First-principles data

We ran r2SCAN meta-GGA on CrPt5 (P4/mmm) (biaxial ε∥ = -1%, (001) plane) and found that its density of states within about 0.2 eV of the Fermi energy is 1.087 states/eV per atom, its degree of spin polarisation around EF is 39.70 % and its maximum local spin moment is 2.888 μB.

When Ba2ZnO3 (P-3m1) is calculated with r2SCAN meta-GGA, the directionally averaged hole effective mass (harmonic mean) is 0.949 m_e.

We ran HSE06+D3(BJ) on TiPt3S3Te4Se (Cm) and found that its density of states within about 0.4 eV of the Fermi energy is 0.145 states/eV per atom.

When CuZnAs (P63mc) (biaxial ε∥ = -3%, (11-20) plane) is calculated with SCAN+rVV10, the density of states within about 0.2 eV of the Fermi energy is 0.065 states/eV per atom.

We ran PET-OMat-S (machine-learned potential) on CrFe3 (P-6m2) and found that its polycrystalline shear modulus in the Voigt-Reuss-Hill approximation is 95.08 GPa, its aggregate Young's modulus Y (VRH) is 242.9 GPa, its total energy with respect to the R-3m structure is 65.22 meV/atom, its Poisson's ratio (Voigt–Reuss–Hill average) is 0.277, its longitudinal sound velocity vl (polycrystalline) is 5.987 km/s and its vt (polycrystal) is 3.323 km/s.

When In3B2As2Sb3 (Cm) is calculated with r2SCAN meta-GGA, the mean distance d_avg of the 4 nearest atoms from the B site is 2.322 angstrom.

When Ti2Rh3 (Immm) is calculated with vdW-DF (remark: doubtful: it includes the strain energy of another functional's geometry), the formation energy from the elements is -0.69 eV per atom.

When Ca3Ta2O3S4 (P63) is calculated with OFR2 (remark: doubtful: the average over energy may be far from the value at the Fermi level itself, and can even change the other way), the density of states within about 0.4 eV of the Fermi energy is 0.261 states/eV per atom.

We ran EAM (force field) on Ta2Ag9Ni (I4/mmm) (ordered I4/mmm structure with 56% unlike-atom pairs) and found that its relative energy E_rel (reference: P4/mmm ordering) is -81.50 meV/atom.

When Ca3NiVO6 (R-3c) is calculated with r2SCAN meta-GGA, the volume is 11.7 Å³ per atom.

When Zr2RuPt3Si4 (P-4m2) (P = 15 GPa) is calculated with M06-SX, the density of states within about 0.2 eV of the Fermi energy is 0.220 states/eV per atom.

When Ta2Sn3Se10 (P-3m1) is calculated with r2SCAN+D3(BJ), the lattice parameter a is 3.697 angstrom, the unit-cell edge length c is 31.12 angstrom, the calculated density is 6.798 g/cm3 and the average nearest-neighbor distance is 2.660 angstrom.

We ran PET-OMat-S (machine-learned potential) on Pb2Cd2SnSe5 (R3m) (ordered R3m structure with 12% unlike-atom pairs) and found that its volume is 27.0 Å³ per atom.

When GeSSe (P63mc) is calculated with rev-vdW-DF2, the volume is 21.1 Å³ per atom.

When V4N (Pm-3m) (+0.5% biaxial strain in the (110) plane) is calculated with r2SCAN+rVV10, the density of states within about 0.2 eV of the Fermi energy is 1.110 states/eV per atom, the strain energy per atom is -0.571 meV/atom and the average in-plane normal stress (+ tensile, − compressive) is -1.450 GPa.

We ran BEEF-vdW on LiIr2AgO6 (R3) (-1% axial strain in the [11-20] direction) and found that its calculated electronic band gap is 0.00 eV.